First-principles data

C14H14BrNO2 (space group Cc)
functional: r2SCAN+rVV10
nearest neighbours (C–H): 1.08 Å
nearest neighbours (C–O): 1.21 Å
nearest neighbours (C–C): 1.39 Å
nearest neighbours (C–N): 1.39 Å
nearest neighbours (C–Br): 1.97 Å

HfGeMoO6 (space group P42nm)
functional: r2SCAN+U
mean spins with what they induce (Mo): 2 μB

Hf2ZrZn (space group P4/mmm)
functional: r2SCAN
plasma frequency: 4.23 eV
rms Fermi velocity: 3.92 ×10⁵ m/s
resistivity times mean free path: 11.4 ×10⁻¹⁶ Ω m²
lowest plasma frequency: 2.85 eV
highest plasma frequency: 4.77 eV
resistivity times mean free path along best axis: 9.18 ×10⁻¹⁶ Ω m²

Y3Al3Sn2 (space group Cmcm)
functional: r2SCAN
elastic constant (C11): 113 GPa
elastic constant (C12): 56.3 GPa
elastic constant (C13): 61.1 GPa
elastic constant (C22): 142 GPa
elastic constant (C23): 14.6 GPa
elastic constant (C33): 126 GPa